First-principles data

| Formula | Symmetry | Case | Method | Largest ratio of power factor to scattering time at 300 K [×10¹⁰ W/(m K² s)] | Largest ratio of power factor to scattering time at 600 K [×10¹⁰ W/(m K² s)] | Largest ratio of power factor to scattering time at 900 K [×10¹⁰ W/(m K² s)] |
|---|---|---|---|---|---|---|
| KScS2 | R-3m | electrons | r2SCAN + SOC | 15 | 41 | 69 |
| HfMo2O8 | P-3m1 | electrons | r2SCAN + SOC | 9.2 | 27 | 42 |